When NbV3S8 (space group C2/m) is calculated with PBEsol, the net magnetization is 0.2 Bohr magnetons per atom.